Calculated properties

formula, case, method, remark, result
α-cristobalite SiO2(101) with 4.9 F per nm², "ligand transfer F* + SnCl2 → Cl* + SnFCl, which hands Cl to a top Si atom (originally bonded to 3 O and 1 F), 1.63 nm² cell", ωB97M-V//r²SCAN+rVV10, r2SCAN+rVV10 missed its lab check on barriers; a lower path may exist, activation barrier relative to the adsorbed state 1.25 eV; transition-state energy relative to the separated reactants 0.68 eV; reverse barrier from the adsorbed products 0.48 eV; overall barrier including desorption (largest rise from any state to a later one) 1.31 eV
bare AlSb(110), "reaction PH2C(CH3)3(g) → PHC(CH3)3* + H* (dissociative adsorption; PHC(CH3)3 goes to the Al atom and H to the Sb atom) at two bonded surface atoms (bare Al and bare Sb), 1.61 nm² cell", rev-vdW-DF2//r²SCAN+rVV10, r2SCAN+rVV10 missed its lab check on barriers, activation barrier relative to the adsorbed state 1.48 eV; transition-state energy relative to the separated reactants 0.28 eV; activation energy of the reverse reaction 0.60 eV
"Ge(111), with one H on each top Ge atom", "etch step (*Ge)GeHF2 + H2O(g) → *GeH + GeHF2(OH)(g) (H2O breaking the last Ge-Ge back bond), 1.25 nm² cell", rev-vdW-DF2//r²SCAN+rVV10, r2SCAN+rVV10 missed its lab check on barriers, "activation barrier relative to the adsorbed reactants 1.72 eV; transition-state energy relative to the separated reactants 1.46 eV; reverse barrier from the adsorbed products 1.29 eV; overall energy barrier (largest increase from any state to a subsequent one, including desorption) 1.72 eV"
H-terminated Si0.5Ge0.5(100)-(2×1) with one H per dimer atom, "etch step Cl2(g) → Cl (on a further Ge) + Cl (on a further Si), with the surface's Ge-Si parted (the first reaction of Cl2 near the Si-Ge dimer bond of (*GeH)(*Si)2SiH), at a site with one Si that starts bonded to H at 1.49, Si at 2.35, Si at 2.36 and Ge at 2.46 Å, 1.22 nm² cell", r²SCAN+rVV10, this method missed its lab check on barriers; a lower path may exist; another bond may react more easily; one random arrangement of the alloy, activation barrier relative to the adsorbed reactants 0.30 eV; transition-state energy relative to the separated reactants 0.04 eV; reverse barrier height 3.24 eV; ΔE‡_overall (maximum of Ej − Ei with state j after state i) 0.30 eV
otherwise adsorbate-free AlN(10-10), "reaction In(CH3)2* → InCH3* + CH3* (decomposition of an adsorbed fragment; the group's CH3 moves to a surface Al atom that is three or more bonds from its site, and its In atom bonds to a surface N atom that is two bonds from its site) at two bonded surface atoms (Al-H and N-In(CH3)2), 1.23 nm² cell", HSE06-D3(BJ)//r²SCAN+rVV10, r2SCAN+rVV10 missed its lab check on barriers; the saddle may be that of another motion, Ea 0.11 eV; activation barrier for the reverse reaction 0.38 eV
CuCl2(001) facet, "ligand transfer Cl* + Sn(acac)2 → acac* + SnCl(acac), which hands acac to a top Cu atom (originally bonded to 4 Cl), 1.67 nm² cell", HSE06-D3(BJ)//r²SCAN+rVV10, r2SCAN+rVV10 missed its lab check on barriers; a lower magnetic state may exist; a lower path may exist; a spin crossing wasn't calculated; its electronic state is in doubt; no saddle was found; the gas is oxidised by the surface as it binds; the product has a lower form, activation barrier relative to the adsorbed state 4.10 eV
otherwise adsorbate-free AlAs(110), "reaction SiH3* → SiH2* + H* (decomposition of an adsorbed fragment; the group's H moves to a surface Al atom that is two bonds from its site, and its Si atom bonds to a surface As atom that is three or more bonds from its site) at two bonded surface atoms (Al-SiH3 and As-H), 1.36 nm² cell", r²SCAN+rVV10, this method missed its lab check on barriers, Ea 0.85 eV; activation barrier for the reverse reaction 0.81 eV
β-Si3N4(0001) surface with 6.0 NH2/nm² and 6.0 NH/nm², "reaction N-H* + AlBr3 → N-AlBr2* + HBr (first ligand exchange), 1.50 nm² cell", HSE06-D3(BJ)//r²SCAN+rVV10 with a ωB97M-V cluster correction, r2SCAN+rVV10 missed its lab check on barriers; a higher saddle may lie on the way; the saddle may be that of another motion, energy barrier relative to the adsorbed reactants 1.41 eV; transition-state energy relative to the separated reactants -1.09 eV; ΔE‡_rev (from an intermediate) 0.36 eV; overall energy barrier including desorption (largest rise from any state to a subsequent one) 1.74 eV
bare wurtzite ZnO(10-10), "reaction NH3 → NH2* + H* (dissociative adsorption), 1.34 nm² cell", RPBE//r²SCAN+rVV10, r2SCAN+rVV10 missed its lab check on barriers, energy barrier relative to the adsorbed reactants 0.85 eV; transition-state energy relative to the separated reactants -0.09 eV; activation barrier for the reverse reaction 0.11 eV
amorphous-phase TiO2, "reaction Ti-O + H2S → Ti-SH + H-O of one molecule with one Ti-O bond, at one 2.17 Å bond picked as typical, with the attacked Ti bonded to 6 O, and the leaving O to 3 Ti at angles of 102° and 112° to the bond", rev-vdW-DF2 on r²SCAN+rVV10 geometries, "barely checked against measurements; a learned potential made the glass; other bonds change too; probably about 0.2 eV too low, to judge by coupled cluster on molecules; the search is unsure in glasses with a metal; next to no barrier is left with zero-point energy; the attacked bond doesn't fully break", transition-state energy above the molecule's lowest state beside the bond 0.09 eV
GaN(0001) with 3 F per 4 outermost Ga atoms, "etch step *GaF2 + HF(g) → *GaF2-F + H (on 1 N) (HF splitting its H-F bond), 1.05 nm² cell", ωB97M-V//r²SCAN+rVV10, not checked against measurements; the polar slab has an unscreened field, activation barrier relative to the adsorbed state 1.54 eV; transition-state energy relative to the separated reactants 0.38 eV
LiF(100) facet, "ligand transfer F* + SiBr(CH3)3 → Br* + SiF(CH3)3, which hands Br to a top Li atom (originally bonded to 5 F), 1.18 nm² cell", RPBE//r²SCAN+rVV10, r2SCAN+rVV10 missed its lab check on barriers, activation barrier relative to the adsorbed state 1.52 eV; transition-state energy relative to the separated reactants 1.86 eV; reverse barrier from the adsorbed products 0.84 eV
InF3(01-12) facet, "ligand transfer F* + Ga(NMe2)3 → NMe2* + GaF(NMe2)2, which hands NMe2 to a top In atom (originally bonded to 6 F), 1.17 nm² cell", rev-vdW-DF2//r²SCAN+rVV10, r2SCAN+rVV10 missed its lab check on barriers; a higher saddle may lie on the way; a lower path may exist; the saddle may be that of another motion, activation barrier relative to the adsorbed state 1.46 eV; transition-state energy relative to the separated reactants -1.29 eV
clean MgO(100), "ligand transfer O* + CF4 → O-CF3* + F*, which hands F to a top Mg atom (originally bonded to 5 O), 1.41 nm² cell", ωB97M-V//r²SCAN+rVV10, not checked against measurements, "activation barrier relative to the adsorbed state 2.56 eV; transition-state energy relative to the separated reactants 2.30 eV; activation energy of the reverse reaction 2.89 eV; maximum energy climb along the reaction path, from any state to a later one 2.56 eV"
hydroxylated α-Al2O3(0001) surface (15.3 bridging OH nm⁻²), "reaction Co(CO)3(NO) → Co(CO)2(NO)* + CO (neutral ligand's displacement), 1.37 nm² cell", RPBE//r²SCAN+rVV10, not checked against measurements, activation barrier relative to the adsorbed state 1.56 eV; transition-state energy relative to the separated reactants 1.90 eV; reverse barrier from the adsorbed products 0.58 eV; overall energy barrier including desorption (largest rise from any state to a later one) 1.90 eV
"hydroxylated monoclinic-phase ZrO2 (001), bridging OH site density 7.5 per nm²", "reaction O-H* + AlCl3 → O-AlCl2* + HCl (first ligand exchange), 1.07 nm² cell", r²SCAN+rVV10, this method missed its lab check on barriers; a higher saddle may lie on the way; a lower path may exist, activation barrier relative to the adsorbed state 0.98 eV; transition-state energy relative to the separated reactants -1.85 eV; backward barrier from an intermediate 1.05 eV; overall energy barrier including desorption (largest rise from any state to a later one) 0.98 eV
Cl-covered Ge(001)-2×1, "reaction GeCl2(g) + Cl* → GeCl3* (insertion in a surface bond) at a surface Sn atom next to Ge, 2.56 nm² cell", HSE06-D3(BJ)//r²SCAN+rVV10, not checked against measurements, "activation barrier relative to the adsorbed state 0.32 eV; transition-state energy relative to the separated reactants -0.18 eV; activation energy of the reverse reaction 0.73 eV; overall barrier height, largest energy difference between any state and a later, higher one 0.32 eV"
amorphous-phase La2Si2O7, "reaction La-O + H2S → La-SH + H-O of one molecule with one La-O bond, at the bond with the lowest transition state found", rev-vdW-DF2 on r²SCAN+rVV10 geometries, "barely checked against measurements; a learned potential made the glass; probably about 0.2 eV too low, to judge by coupled cluster on molecules; the search is unsure in glasses with a metal; the molecule may have easier ways to react; the attacked bond doesn't fully break", transition-state energy above the molecule's lowest state beside the bond 0.17 eV
otherwise clean GaN(10-10) with one Sc atom in the nearest like top site that isn't bonded to the site, "reaction H* + H* → H2(g) (recombinative desorption) at two bonded surface atoms (Ga-H and N-H), 1.32 nm² cell", ωB97M-V//r²SCAN+rVV10, r2SCAN+rVV10 missed its lab check on barriers, Ea 2.64 eV; reverse barrier from the adsorbed products 0.84 eV
clean NiO(100), "ligand transfer O* + SF4 → O-SF3* + F*, which hands F to a top Ni atom (originally bonded to 5 O), 1.38 nm² cell", RPBE//r²SCAN+rVV10, not checked against measurements; a lower path may exist, "activation barrier relative to the adsorbed state 0.39 eV; transition-state energy relative to the separated reactants 0.60 eV; activation energy of the reverse reaction 0.44 eV; maximum energy climb along the reaction path, from any state to a later one 0.60 eV"
bare InAs(110), "reaction SbH3(g) → SbH2* + H* (dissociative adsorption; SbH2 goes to the In atom and H to the As atom) at two bonded surface atoms (bare In and bare As), 1.57 nm² cell", r²SCAN+rVV10, this method missed its lab check on barriers, activation barrier relative to the adsorbed state 1.03 eV; transition-state energy relative to the separated reactants 0.42 eV; activation energy of the reverse reaction 1.01 eV
otherwise clean InN(10-10), "reaction Al(CH3)2* → AlCH3* + CH3* (decomposition of an adsorbed fragment; the group's CH3 moves to a surface In atom that is three or more bonds from its site, and its Al atom bonds to a surface N atom that is two bonds from its site) at two bonded surface atoms (In-H and N-Al(CH3)2), 1.61 nm² cell", HSE06-D3(BJ)//r²SCAN+rVV10, r2SCAN+rVV10 missed its lab check on barriers, "Ea, largest rise from a local minimum to a saddle point 0.14 eV; activation energy of the reverse reaction 0.43 eV"
"diamond(100)-(2×1), with one H on each dimer atom", "etch step (*C)2(*CH)CH + HF(g) → (*C)(*CH)CHF + *CH (HF breaking the C-C back bond), 1.01 nm² cell", HSE06-D3(BJ)//r²SCAN+rVV10 with a ωB97M-V cluster correction, r2SCAN+rVV10 missed its lab check on barriers, activation barrier relative to the adsorbed reactants 4.75 eV; transition-state energy relative to the separated reactants 4.65 eV; reverse barrier height 1.22 eV; ΔE‡_overall (maximum of Ej − Ei with state j after state i) 4.75 eV
Si(111) covered by 1 ML Cl (one per top Si atom), "etch step (*Si)3SiCl + Br(g) → (*Si)2SiBrCl + *Si• (Br• breaking the Si-Si back bond), 1.15 nm² cell", HSE06-D3(BJ)//r²SCAN+rVV10 with a ωB97M-V cluster correction, r2SCAN+rVV10 missed its lab check on barriers; semilocal DFT tends to lower or remove radicals' barriers, activation barrier relative to the adsorbed state 1.40 eV; activation energy of the reverse reaction 0.70 eV